Calculated properties

## BaAgAs (#194), +1.5% uniaxial strain along [0001], other dimensions held
DFT (PBE) results
mean distance to the nearest neighbour: 2.975 Å
shortest distance from As to its first shell of neighbours: 2.691 Å
longest distance from As to its first shell of neighbours: 2.691 Å

## PbSnO2S (P4/mmm), on the lattice of BaSnO2S
DFT (PBEsol) results
mean distance to the nearest neighbour: 2.366 Å
mean distance from the Pb site to its 12 nearest neighbours: 3.175 Å

## PtCoGeSi (#26), -4.5% uniaxial strain along [100], other dimensions held
DFT (PBE) results
mean distance to the nearest neighbour: 2.311 Å
shortest distance from Ge to its first shell of neighbours: 2.331 Å
longest distance from Ge to its first shell of neighbours: 2.769 Å

## ZrSi2 (Cmcm), +3.6% biaxial strain in the (001) plane, other dimensions held
DFT (PBE) results
mean distance to the nearest neighbour: 2.628 Å
shortest distance from Zr to its first shell of neighbours: 2.785 Å
longest distance from Zr to its first shell of neighbours: 3.101 Å